Simulation summary

1. c-In2O3, Ge_{In}–Zn_{In}, charge +1, spin 1/2, on the In site with 6 O at a mean 2.18 Å and the In site with 6 O at a mean 2.19 Å, about C1 symmetry, nucleus: In with 6 O at 2.11 to 2.43 Å, 2.43 Å from the atom with the most spin: HSE06 hybrid DFT (remark: a lower, rearranged state exists; the isotropic part lacks core polarization) smallest-magnitude principal value of the ¹¹⁵In hyperfine tensor -207 MHz, indium-115 hyperfine tensor eigenvalue with the second-largest absolute value -214 MHz, largest-magnitude principal value of the ¹¹⁵In hyperfine tensor -215 MHz
2. ZnGaInO4 in P2/m, W_{In}–V_{Ga}, Ga and Zn ordered in rows, charge -1, spin 1/2, on the In site with 6 O at a mean 2.19 Å, about C1 symmetry, nucleus: In with 6 O at 2.12 to 2.26 Å, 3.34 Å from the atom with the most spin: HSE06 hybrid DFT (remark: sensitive to the k-mesh; the isotropic part lacks core polarization) smallest-magnitude principal value of the ¹¹⁵In hyperfine tensor 313 MHz, indium-115 hyperfine tensor eigenvalue with the second-largest absolute value 314 MHz, largest-magnitude principal value of the ¹¹⁵In hyperfine tensor 327 MHz
3. InP, Fe_{In} center, charge -1, spin 2, about D2d symmetry, nucleus: In with 4 P at 2.54 to 2.57 Å, 4.12 Å from the atom with the most spin, mean of 4 alike: HSE06 hybrid DFT (remark: the isotropic part lacks core polarization) smallest-magnitude principal value of the ¹¹⁵In hyperfine tensor 23.0 MHz, indium-115 hyperfine tensor eigenvalue with the second-largest absolute value 23.2 MHz, largest-magnitude principal value of the ¹¹⁵In hyperfine tensor 26.9 MHz